Computed values

## zinc at the (11-21)[1-100] symmetric tilt grain boundary in hcp ruthenium, substituting for Ru on the boundary plane, one solute atom per 0.84 nm²
r2SCAN results
remark: this method missed its lab check
segregation energy from a substitutional site in bulk Ru (negative if bound): -0.54 eV

## InGaZnO4 in the amorphous state, O atom (bonded to 1 In, 1 Ga and 1 Zn; 3.62 Å from the defect) at an O vacancy holding one H (charge -1; as H on metal; the missing O was bonded to 1 In, 1 Ga and 1 Zn; nearest metals Ga at 1.4 Å, In at 1.7 Å, Zn at 2.2 Å, Zn at 3.3 Å and In at 3.5 Å)
r2SCAN results
remark: such values missed their lab check; a learned potential made the glass; metals trap two of the electrons, and in HSE06 such forms are almost never as stable as charge +1
quadrupole coupling C_Q of ¹⁷O: 4.54 MHz
field-gradient asymmetry η: 0.55

## a-In–Ga–Zn–O with cation ratio In:Ga:Zn = 5:1:6, O vacancy holding one H (charge 0; with one electron trapped on metals)
HSE06 on r2SCAN geometries results
remark: not checked against measurements; a learned potential made the glass; such forms are almost never the stable ones; most sites may ionize in a larger cell; some sites aren't minima in HSE06
standard deviation of the whole ESR pattern from In, Ga and H hyperfine splittings (mean over 6 sites): 248.4 mT
standard deviation of the whole ESR pattern from In, Ga and H hyperfine splittings (lowest of 6 sites): 40.7 mT
standard deviation of the whole ESR pattern from In, Ga and H hyperfine splittings (highest of 6 sites): 497.3 mT
scatter (1σ) of the standard deviation of the whole ESR pattern from In, Ga and H hyperfine splittings (over 6 sites): 176.9 mT

## bare Cu(100) substrate, ordered monolayer of the phosphonic acid C12H11O3P (R-PO(OH)2 → RPO3H* + ½ H2, R = biphenyl-4-yl), 4.51 molecules per nm², 2 per cell
rev-vdW-DF2 results
remark: not checked against measurements
reaction energy per molecule (from the uncoated surface and the gas, negative if favourable): -2.31 eV
reaction energy per area (from the uncoated surface and the gas, negative if favourable): -10.4 eV/nm²
work function of the uncoated surface: 4.81 eV